First-principles data

compound & symmetry & case & method & result \\
\hline
cubic Ti₃Te & Pm3̄n, no. 223 & - & hybrid DFT (HSE06) & density of states within about 0.2 eV of the Fermi level 1.193 states/eV per atom \\
monoclinic InNbS₃ & P2₁/m, no. 11 & -1% biaxial strain in the (100) plane & DFT-LDA & density of states within about 0.2 eV of the Fermi level 0.213 states/eV per atom \\
hexagonal VInO₃ & P6₃/mmc, no. 194 & on the lattice of VGaO3 & DFT (PBEsol) & density of states within about 0.2 eV of the Fermi level 0.795 states/eV per atom; spin polarisation near the Fermi level 98.75 %; largest spin moment on one atom 1.881 μB \\
BeHgGe2As4 & I-42m & - & WC & density of states within about 0.2 eV of the Fermi level 0.077 states/eV per atom \\
orthorhombic ordered Ge₁.₅Si₀.₅C & Imm2, no. 44 & at 5 GPa & LAK & density of states within about 0.2 eV of the Fermi level 0.212 states/eV per atom \\
YWO4 & Cmmm & -1.5% biaxial strain in the (010) plane & DFT-LDA & density of states within about 0.2 eV of the Fermi level 0.494 states/eV per atom; mean in-plane stress, positive in tension -8.672 GPa \\
tetragonal InZrN₂ & P4/mmm, no. 123 & on the lattice of YZrN2 & HSE12 & density of states within about 0.2 eV of the Fermi level 0.218 states/eV per atom; mean Fermi velocity 10.16 10⁵ m/s \\
rhombohedral Nb₃VC₃ & R3m, no. 160 & - & WC & density of states within about 0.2 eV of the Fermi level 0.482 states/eV per atom \\